- Mo2N [I41/amd], dissolved Ag, rich limits set by the pure elements or spontaneous vacancies, ignoring other compounds: PBEsol on r2SCAN geometries (remark: the same calculation in r2SCAN missed its lab check; the host's order may not be its lowest; the perfect host can distort, which makes this less sure; may not be converged with the cell's size; this route is in doubt) Mo-rich equilibrium activation enthalpy of diffusion via V_Mo, with its most stable site as the zero of energy 3.38 eV, equilibrium activation energy for diffusion by the Mo vacancy mechanism, relative to its most stable site (N-rich limit) 3.08 eV
- MoN [Pnma], dissolved Ru, rich limits set by the pure elements or spontaneous vacancies, ignoring other compounds: optB86b-vdW on r2SCAN geometries (remark: the same calculation in r2SCAN missed its lab check; the perfect host can distort, which makes this less sure; this route is in doubt) Mo-rich equilibrium activation enthalpy of diffusion via V_Mo, with its most stable site as the zero of energy 3.80 eV, equilibrium activation energy for diffusion by the Mo vacancy mechanism, relative to its most stable site (N-rich limit) 2.72 eV
- Mo2C [#60], Ni dissolved, rich conditions defined by equilibrium with the elemental solids or by vacancy formation energies falling to zero, other intermetallic or compound phases disregarded: RPBE on r2SCAN geometries (remark: the same calculation in r2SCAN missed its lab check; this route is in doubt) Mo-rich equilibrium activation enthalpy of diffusion via V_Mo, with its most stable site as the zero of energy 4.87 eV, equilibrium activation energy for diffusion by the Mo vacancy mechanism, relative to its most stable site (C-rich limit) 4.60 eV